TiTe2 in P63mc
functional: r2SCAN+rVV10
average interband ε₂ between 800 and 2500 nm: 20

La4SbS3 in Pmmm
functional: r2SCAN+rVV10
average interband ε₂ between 800 and 2500 nm: 7.0

RbNaIn4 in P6/mmm
functional: r2SCAN
average interband ε₂ between 800 and 2500 nm: 14

NiAs-type BeTe in P63/mmc
functional: r2SCAN
average interband ε₂ between 800 and 2500 nm: 1.0